{"formula": "oxidative addition of the H3Si–SiH3 bond to InH", "xc": "CCSD(T) (Psi4, basis: cc-pV(T+d)Z)", "singlet–triplet separation of the inserting reagent [kJ/mol]": 191.66}
{"formula": "Sb substituting for Ge in plane 1 at the interface of amorphous Ti0.62(Si,Ge)0.38 on Si0.5Ge0.5 (site 3, with 3 Ti, 1 Ge and 2 Si neighbors, sample 3)", "xc": "HSE06 + spin-orbit coupling", "bulk-to-site segregation energy [eV]": -0.99, "ΔΦBn [eV]": -0.099}
{"formula": "C-doped Ru (11-22) GB (interstitial site 1)", "xc": "r²SCAN (our DFT code, on a learned potential's structure, transmission mesh ang: 130)", "specific resistance [fΩ m²]": 0.417}
{"formula": "As hop along Si(0)-Sn-O (Sn in place of Si(II), Si(001)/SiO2 interface, model A, entry #32, r(Si-Si) = 2.36 Å, θ(Si-O-Si) = 142°)", "xc": "HSE06 hybrid DFT", "ΔEf referenced to the same atom in the Si crystal [eV]": 0.63, "final-state energy relative to the initial state of the hop [eV]": 1.31, "activation barrier Ea for the diffusion jump [eV]": 2.59}
{"formula": "Ga for Si in the film (site 5, with 5 Ti and 3 Si as neighbours) at a contact of amorphous Ti0.50Si0.50 on Si, sample 1", "xc": "r2SCAN meta-GGA", "added volume ΔV from the dopant [Å3]": 1.35, "remaining energy difference once the dopant is removed [eV]": 0.00034, "absolute value of the volume change that persists after the dopant is removed [Å3]": 0.075}
{"formula": "Si migration via O-Si⁴⁺-O at the Si(110)/SiO2 interface (model D, around site 8, Si-O-Si angles 127° and 136°)", "xc": "HSE06 hybrid DFT", "ΔEf referenced to the same atom in the Si crystal [eV]": 4.64}
{"formula": "O2 on V(110) in the presence of 1/4 ML of O adatoms", "xc": "r²SCAN (our DFT code)", "ΔE‡(O2 dissociation) [eV]": 0.00, "adsorption energy of dissociatively adsorbed O2 [eV]": -10.36, "work function of the surface before the arrival of O2 [eV]": 4.67}
{"formula": "Cu Σ5(310) GB (form II) + O_i (site 3)", "xc": "r²SCAN (our DFT code, on a learned potential's structure, lead ang: 30, transmission mesh ang: 160)", "specific resistance [fΩ m²]": 0.777}
{"formula": "O/Ru(0001) (ε = +2%, 3 L O2 dosed at 400 K)", "xc": "the mean of r²SCAN and BEEF-vdW", "ΔE_ads for the last O atoms to adsorb [eV]": -2.98, "average O adsorption energy [eV]": -2.95}
{"formula": "substitutional Ga on Si site 1 (2 Ge and 2 Si neighbors) in layer 3 of the a-Ti0.50(Si,Ge)0.50/Si0.5Ge0.5 interface (sample 3)", "xc": "HSE06 + spin-orbit coupling", "bulk-to-site segregation energy [eV]": -0.65, "ΔΦBn [eV]": 0.239}
{"formula": "monolayer Rh/Ir(111) surface with oxygen adsorbed from 255 L of O2 at 200 K", "xc": "kinetic Monte Carlo on r²SCAN (VASP)", "θO [ML]": 0.49}
{"formula": "atomic oxygen on a +1% strained Ti(0001) surface", "xc": "BEEF-vdW (VASP, free layers: 2, k points: 12, layers: 4)", "energy of adsorption of oxygen at 1/4 ML surface coverage [eV]": -5.83, "change in surface work function upon adsorption of 1/4 ML [eV]": -0.10}
{"formula": "atomic oxygen on the Rh monolayer supported on Os(0001)", "xc": "BEEF-vdW (VASP, free layers: 2, k points: 12, layers: 4)", "energy of adsorption of oxygen at 1/4 ML surface coverage [eV]": -1.72, "adsorption energy E_ads of the O added between 1/4 and 1/2 ML [eV]": -1.19}
{"formula": "P-doped a-Co0.50Si0.50/Si contact sample 1 (dopant on Si site 3, layer 1, coordination: 4 Co + 2 Si)", "xc": "r2SCAN meta-GGA", "added volume ΔV from the dopant [Å3]": -0.881, "remaining energy difference once the dopant is removed [eV]": 0.00040, "absolute value of the volume change that persists after the dopant is removed [Å3]": 0.025}
{"formula": "a Σ13(134) grain boundary in W with H in hole 2", "xc": "r²SCAN (VASP, on a learned potential's structure, cutoff ev: 450, mesh ang: 32, semicore: True)", "E_seg per defect [eV]": -0.97, "grain boundary energy (GBE) [J m⁻²]": 1.94}
{"formula": "oxygen on two atomic layers of nickel supported on the (111) face of copper (strain +2%)", "xc": "BEEF-vdW (Quantum ESPRESSO)", "energy of adsorption of oxygen at 1/4 ML surface coverage [eV]": -2.45}